Computed values

CsHg₂ (space group Imma)
functional: DFT (r2SCAN)
volume: 38.3 Å³ per atom